formula & symmetry & theory & total magnetic moment per atom [μB/atom] \\
\hline
Sn$_2$CuSr & Cmcm & PBE & 0.00 \\
MgPb$_2$TeO$_6$ & R3 & r2SCAN & 0.00 \\
RbIO4 & I41/amd & r2SCAN & 0.00 \\
FeTiO3(OH) & Pc & r²SCAN+U & 0.00 \\
La$_3$CN & C2/m & HSE06 & 0.31 \\
NbCrCa$_2$O$_6$ & P2$_1$/c & r2SCAN & 0.00 \\
CsCo2As2 & I4/mmm & r2SCAN & 0.00 \\
Cu$_5$Li$_3$S$_5$ & P3m1 & r2SCAN & 0.00 \\
RhSb2 & P21/c & PBE & 0.00 \\
Y$_2$KAsTe$_2$ & P$\bar{3}$m1 & PBE & 0.00 \\
Ti2MoAl & I4/mmm & r2SCAN & 0.00 \\
FeLu$_2$O$_4$ & I4$_1$/amd & r²SCAN+U & 0.00 \\